Computed values

| Formula | Symmetry | System | Method | Remark | Net spin moment of the cell [μB] | Largest spin moment on one atom [μB] |
|---|---|---|---|---|---|---|
| ordered LiIn$_{0.5}$Ga$_{0.5}$Se$_{2}$ | No. 82 | Pb$_{\mathrm{Ga}}$ defect, 1 in every 5 substituted | PBEsol | - | 1 | 0.130 |
| FeYF$_{6}$ | - | Co$_{\mathrm{Fe}}$ defect in a sheet, 25% Co doping | r²SCAN | - | 19 | 4.187 |
| AlScY$_{2}$O$_{6}$ | No. 148 | Ti$_{\mathrm{Sc}}$ defect, 1 in every 4 substituted | PBEsol | - | 1 | 0.584 |
| Co2TiO4 | Imma | neutral Ti-on-Co antisite (6-fold site), 28-atom cell | r²SCAN+rVV10 | not the ground state | 19 | 2.590 |